Hf2NbTe2 (I4/mmm), sheet, 3 layers | r2SCAN+D3(BJ) | average nearest-neighbour interatomic distance 2.936 Å | thickness excluding van der Waals radii 23.95 Å | mean spacing of neighbouring layers 8.993 Å
(0 0 1) HfFeGe surface (No. 129), d_slab = 18.7 Å | MACE-MPA-0 (machine-learned potential) | surface energy per unit area 1.17 J m-2
Na3B20 (No. 65) | LDA | electronic density of states near the Fermi level (within about 0.4 eV) 0.092 states/eV per atom
(11-20) ordered Hg0.25Zn0.75Se surface (No. 156), d_slab = 8.1 Å | N12 | IP 5.48 eV
Cs2CoSeSF (No. 156) | PET-OMat-S (machine-learned potential) | energy of mixing ΔE_mix (reference states: Cs2CoS2F and Cs2CoSe2F, both in space group P-3m1) 3.222 meV per atom
geikielite (MgTiO3) (R-3), Mo substituting for Ti, 1 in 8 | LC-ωPBE | total spin moment per cell 2 μB | max. atomic spin moment m_s 1.674 μB
Ti10CuSb5 (No. 5) | r2SCAN+SOC | electronic density of states near the Fermi level (within about 0.4 eV) 0.845 states/eV per atom
hcp Fe | r²SCAN | lattice parameter along the a axis 2.433 Å | unit-cell edge length c 3.847 Å